DFT results

Compound & Symmetry & Functional & Result \\
\hline
Co13Ni16 & I-43m & r2SCAN & formation energy E$_f$ of the most favorable swap defect between two different elements -0.04 eV \\
monoclinic CuF$_{32}$Pa$_4$Tl$_{11}$ & C2 & PBE0 & calculated direct gap E$_g$^dir 4.10 eV; calculated density 6.76 g/cm³ \\
triclinic Cs$_4$N$_{12}$Zr$_9$ & P$\bar{1}$ & r2SCAN+rVV10 & net magnetization 0.0 Bohr magnetons per atom \\
monoclinic Cd$_2$(C$_4$H$_3$O$_2$N$_2$)$_2$(C$_2$O$_4$)·2H$_2$O & P2$_1$/c & r2SCAN+rVV10 & shear modulus μ 13 GPa; Young's modulus (Y) 34 GPa \\